compound & space group & functional & result \\
\hline
CdSbAs & R3m & r2SCAN+rVV10 & formation energy per atom 0.10 eV/atom \\
BeCdSn$_{2}$As$_{4}$ & I-4 & r2SCAN & a-axis lattice thermal conductivity at 300 K (r2SCAN, phonon BTE) 13.02 W/m-K; κ$_{L}$ along b at 300 K (r2SCAN, phonon BTE) 13.02 W/m-K; lattice contribution to the c-axis thermal conductivity at 300 K from Boltzmann transport theory at the r2SCAN level 11.17 W/m-K; phonon MFP at 50% of cumulative κ$_{L}$ at 300 K from the Boltzmann transport equation with r2SCAN 187.4 nm; direction-averaged phonon thermal conductivity of the isotopically pure crystal at 300 K from the Boltzmann transport equation with r2SCAN 12.90 W/m-K; four-phonon scattering fraction for heat-carrying modes at 300 K from the Boltzmann transport equation with r2SCAN 12.9 % \\
Ba$_{2}$S$_{3}$ & I4$_{1}$md & r2SCAN+rVV10 & formation energy per atom -1.96 eV/atom \\
BiSc$_{3}$Te$_{2}$ & Cmcm & r2SCAN+rVV10 & magnetic moment per atom 0.00 μB/atom \\